{"compound": "the gas-phase dissociative ionization e⁻ + GeH2I2 → GeHI2 + H⁺ + 2 e⁻", "method": "CCSD(T)//ωB97X-D3(BJ)", "remark": "not checked against measurements", "thermodynamic threshold energy at 0 K [eV]": 16.87}
{"compound": "loss of O⁻ from SeO2Br on gas-phase electron attachment to leave neutral SeOBr", "method": "r²SCAN-D4//ωB97X-D3(BJ)", "remark": "not checked against measurements", "thermodynamic threshold energy at 0 K [eV]": 1.20}